orthorhombic CuRu₆Ta₅ (Immm, No. 71) was studied in r2SCAN meta-GGA, where its bulk modulus B0 equals 266 GPa.
trigonal AlFe₈Ta₂Ti (P3m1, No. 156) was studied in r2SCAN meta-GGA, where its bulk modulus B0 equals 163 GPa.
Within r2SCAN meta-GGA, LiBaP (P63/mmc) is found to have a bulk modulus B0 of 42 GPa.
TlBi2F7 (P21/c) was studied in r2SCAN+rVV10, where its bulk modulus B0 equals 30 GPa.
monoclinic BaP₃ (C2/m, No. 12) was studied in r2SCAN meta-GGA, where its bulk modulus B0 equals 46 GPa.
Within r2SCAN meta-GGA, hexagonal AlIn₂N₃ (P6₃mc, No. 186) (without spin polarization) is found to have a bulk modulus B0 of 158 GPa.
cubic LiSiB (F-43m, No. 216) was studied in r2SCAN meta-GGA, where its bulk modulus B0 equals 121 GPa.
monoclinic Ba₃Si₂As₄ (C2/c, No. 15) was studied in r2SCAN+rVV10, where its bulk modulus B0 equals 43 GPa.
monoclinic In₂MgGeN₄ (Pc, No. 7) was studied in r2SCAN meta-GGA, where its bulk modulus B0 equals 150 GPa.
Within r2SCAN meta-GGA, CuMg2AlSe4 (I-42m) is found to have a bulk modulus B0 of 58 GPa.
B2 TiZn (Pm-3m) was studied in r2SCAN meta-GGA, where its bulk modulus B0 equals 126 GPa.
Within r2SCAN+U, triclinic MoVFeO₇ (P-1, No. 2) is found to have a bulk modulus B0 of 77 GPa.